Simulation summary

| Formula | Symmetry | Case | Functional | Remark | Result | measured |
|---|---|---|---|---|---|---|
| C38-type MnAlGe | - | uniaxially strained by +1% along [001] | SevenNet-0 (machine-learned potential) | - | energy relative to the unstrained structure 0.567 meV/atom; tension-positive uniaxial stress 1.215 GPa | - |
| NaAgSe | P63/mmc | - | PBEsol | - | bulk modulus B 36 GPa | - |
| PbHgTe2 | Pmn21 | at 1 GPa | HISS | - | calculated band gap 0.67 eV | - |
| Pb5SiC2 | R3m | - | r²SCAN | - | softest optical mode frequency at q = 0 (negative if unstable) 15.69 cm-1 | - |
| hexagonal lithium barium arsenide (LiBaAs) | P6_3/mmc, #194 | - | PBEsol | - | E_f -1.00 eV atom⁻¹ | - |
| monoclinic strontium niobium oxide (SrNb2O6) | C2/m, #12 | - | PBEsol | - | bulk modulus B 95 GPa | - |
| orthorhombic intermetallic VW | Cmmm, #65 | - | RPA@r2SCAN | - | E_f -0.05 eV atom⁻¹ | - |
| ZnGePAs | R3m | at 4 GPa | r²SCAN | - | volume change -4.944 % | - |
| orthorhombic niobium tantalum germanide (NbTaGe) | Fmmm, #69 | - | MACE-MPA-0 (machine-learned potential) | - | frequency of the highest optical mode at Γ in the computed cell 252.4 cm-1 | - |
| tetragonal scandium copper oxide (Sc2CuO4) | P4/ncc, #130 | - | SevenNet-0 (machine-learned potential) | not the ground state | elastic stiffness c44 60.92 GPa; VRH Poisson's ratio 0.293; longitudinal acoustic velocity (polycrystalline average) 7.027 km s⁻¹; S-wave velocity of the polycrystalline material 3.802 km s⁻¹; θD from the mean sound velocity 562.7 K | - |
| Sc2LiCuO4 | R-3m | 2 + 2 superlattice | PBEsol | - | volume per atom 12.5 A^3/atom | - |
| PtS | P42/m | -0.75% biaxial strain in the (001) plane | LDA | doubtful: the gap is so narrow that the bands may be crossed or inverted | calculated band gap 0.14 eV | unstrained PtS (tetragonal, B17, P42/mmc): optical gap 0.8 eV (polycrystal) |
| rhombohedral cerium palladium zinc oxide (Ce2PdZnO6) | R-3, #148 | - | MACE-MPA-0+D3(BJ) (machine-learned potential) | - | softest optical mode frequency at q = 0 (negative if unstable) 91.59 cm-1 | - |
| rhombohedral cesium potassium indium chloride (CsK2InCl6) | R3, #146 | - | LDA | - | bulk modulus B 19 GPa | - |
| monoclinic Cd2MgHg2ZnS6 | Cm, #8 | -3% (001) biaxial strain | r²SCAN | - | energy relative to the unstrained structure 10.67 meV/atom; mean biaxial stress (tension positive) -2.408 GPa | - |
| orthorhombic ordered Hg0.25Mg0.75Te0.5Se0.5 | Cmm2, #35 | - | MS0 | doubtful | hole effective mass (harmonic mean over directions) 0.338 m0 | - |